First-principles data

According to GGA-PBEsol, the band of the rock of NH2 bonded to Si (mixed with the Si-N stretch of NH2 bonded to Si; motion of the slab's own bonds; the lower in wavenumber of 2 such; one mode per cell) at the reacting site after the step N-H* + N-Hf(NH2)3* → (N)2Hf(NH2)2* + NH3 (earlier: HfCl4 binds at N-H and loses Cl as HCl, then NH3 replaces the grafted group's Cl with NH2, releasing HCl (three times)) on β-Si3N4(0001) surface terminated with 6.0 NH2 and 6.0 NH per nm² (computational cell 1.5 nm² in area) (remark: such values missed their lab check in r2SCAN+rVV10; the product may have lower forms; less sure, as it couples to atoms that were held) has a harmonic vibrational wavenumber ν̃ of 871 1/cm.
According to rev-vdW-DF2, the band of the rock of CH3 bonded to Si (mixed with the antisymmetric Si-C stretch of CH3 bonded to Si; motion of the slab's own bonds; the 3rd highest in wavenumber of 3 such; 9 modes per cell) on (101) face of α-cristobalite SiO2 bearing 2.4 –OSi(CH3)3 and 2.4 –OH groups per square nanometer (computational cell 1.6 nm² in area) (remark: such values missed their lab check in r2SCAN+rVV10; one of several forms of this termination; less sure, as it couples to atoms that were held) has an ω_harm (intensity-weighted mean) of 666 1/cm.
At the RPBE at r2SCAN's lattice level, Cl on O's site next to N on O's site in Cu2O (space group Pn-3m) (charge 0, Cs symmetry, local vibrational mode: the 2nd highest of 2 found about its light atoms) (remark: its lab check passed, but had no case like this; the structure may be metastable in r2SCAN; may lie within the host's longitudinal optical band) shows an ω_harm of 675 1/cm.
According to rev-vdW-DF2, the band of the O-H stretch of hydrogen-bonded OH bonded to three Hf (one mode per cell) at the reacting site after the step N-H* + HfCl4 → N-HfCl3* + HCl on aminated monoclinic HfO2(001) with surface densities of 3.8 bridging NH2/nm² and 3.8 bridging OH/nm² (computational cell 1.1 nm² in area) (remark: such values missed their lab check in r2SCAN+rVV10; the product may have lower forms) has a harmonic vibrational wavenumber ν̃ of 3370 1/cm.
According to HSE06 at r2SCAN's lattice, a hydrogen–beryllium defect pair (H_i–Be_B) in cubic boron arsenide (charge 0, Cs symmetry, local vibrational mode: the highest of 5, mainly a stretch of Be-H) has a harmonic wavenumber for a supercell of 64 lattice sites with single-k-point sampling of 1898 1/cm.
At the HSE06 at r2SCAN's lattice level, a hydrogen–vacancy defect pair (H_i–v_Cd) in cadmium telluride (charge +1, Cs symmetry, local vibrational mode: the highest of 3 found about its light atoms, mainly a stretch of Te-H) shows a harmonic wavenumber for a supercell of 64 lattice sites with single-k-point sampling of 2090 1/cm.
At the r2SCAN+rVV10 level, the band of the antisymmetric deformation of CH3 bonded to Si (6 modes per cell) at the reacting site after the step O-H* + SiMe3(NMe2) → O-SiMe3* + HNMe2 on TiN(111) with one monolayer of O continuing the lattice at the next N sites, every third O carrying H (computational cell 0.9 nm² in area) (remark: such values missed their lab check in r2SCAN+rVV10; an idealized termination; the product may have lower forms) shows an ω_harm (intensity-weighted mean) of 1466 1/cm and a harmonic wavenumber after deuteration (H → D) of 1057 1/cm.
According to PBEsol at r2SCAN's lattice, a silicon–hafnium defect pair (Si_Y–Hf_Y) in cubic yttrium oxide (space group Ia-3) (charge 0, C1 symmetry, local vibrational mode: the 3rd highest of 3) (remark: its lab check passed, but had no case like this) has an ω_harm of 671 1/cm.
According to RPBE at r2SCAN's lattice, Al on La's site next to F on O's site in hexagonal La2O3 (space group P-3m1) (charge +1, at a 6-fold site of O, Cs symmetry, local vibrational mode: the 3rd highest of 4, mostly of atoms other than the defect's Al and F) (remark: its lab check passed, but had no case like this) has a harmonic wavenumber for a supercell of 70 lattice sites with single-k-point sampling of 641 1/cm.
At the r2SCAN+rVV10 level, the band of the umbrella of CH3 bonded to Al (one mode per cell) at the reacting site after the step AlHMe2 → AlMe2* + H* on bare Mo(110) (1.1 nm² cell) (remark: such values missed their lab check in r2SCAN+rVV10; the product may have lower forms) shows a harmonic vibrational wavenumber ν̃ of 1187 1/cm and a harmonic wavenumber after deuteration (H → D) of 928 1/cm.
According to rev-vdW-DF2, the band of the antisymmetric Sn-H stretch of SnH3 bonded to Si (one mode per cell) at the reacting site after the step SnH4(g) → SnH3* + H* (at two bonded surface atoms (bare Si and bare Si)) on otherwise hydrogen-covered silicon (110) face (computational cell 1.3 nm² in area) (remark: the product may have lower forms) has a harmonic vibrational wavenumber ν̃ of 1827 1/cm.
At the PBEsol at r2SCAN's lattice level, a silicon–silicon defect pair (Si_Hf–Si_Hf) in hafnon (hafnium silicate) (charge +2, C1 symmetry, local vibrational mode: the 3rd highest of 4 found about its light atoms, in a phonon gap) (remark: its lab check passed, but had no case like this; further local modes may be missing) shows an ω_harm of 719 1/cm.